Calculated properties

## (110) Nb<sub>3</sub>B<sub>2</sub> surface (space group P4/mbm)
r2SCAN results
vacuum work function: 3.62 eV
lab value: Nb3B2 (P4/mbm): work function = 3.35 eV (extrapolated to 0 K from linear high-temperature dependence)

## (110) face-centered cubic ruthenium surface
r2SCAN results
vacuum work function: 4.38 eV
lab value: Ru (P63/mmc): work function = 4.8 eV (polycrystal, preferred literature value)

## MoCoB (space group Pnma), (012) surface, no spin
r2SCAN results
vacuum work function: 4.55 eV

## (211) Rh<sub>3</sub>Si<sub>4</sub> surface (space group Pnma)
r2SCAN results
vacuum work function: 4.75 eV

## (30-31) AgLuGe surface (space group P-62m)
r2SCAN results
vacuum work function: 3.95 eV

## (2-1-11) Hf<sub>6</sub>CN<sub>2</sub> surface (space group P-31m)
r2SCAN results
vacuum work function: 3.66 eV

## (221) Ni<sub>3</sub>Fe<sub>5</sub> surface (space group Cmmm)
RPBE results
vacuum work function: 4.56 eV

## Ti3ZnO (space group Cmcm), (130) surface
r2SCAN results
vacuum work function: 3.86 eV

## (310) RuLa<sub>5</sub>Te<sub>4</sub> surface (space group I4/m)
r2SCAN+rVV10 results
vacuum work function: 2.88 eV

## (10-10) Ga<sub>2</sub>InAu<sub>2</sub> surface (space group P6<sub>3</sub>/mmc)
r2SCAN results
vacuum work function: 4.13 eV

## (110) Rh<sub>6</sub>La<sub>2</sub>P surface (space group Fm-3m)
r2SCAN results
vacuum work function: 3.69 eV

## (104) Ga<sub>3</sub>AuSc<sub>4</sub> surface (space group P4/mmm)
r2SCAN+rVV10 results
vacuum work function: 3.92 eV

## (010) Ga<sub>9</sub>Co<sub>4</sub>Ti<sub>11</sub> surface (space group Cmmm)
r2SCAN results
vacuum work function: 4.64 eV

## Pd16B3 (space group C2/c), (110) surface
r2SCAN results
vacuum work function: 4.78 eV

## (10-12) SnTi<sub>3</sub>N<sub>2</sub> surface (space group P6<sub>3</sub>/mmc)
r2SCAN results
vacuum work function: 3.50 eV

## (201) Os<sub>2</sub>CoB<sub>2</sub> surface (space group P4/mbm)
r2SCAN results
vacuum work function: 5.15 eV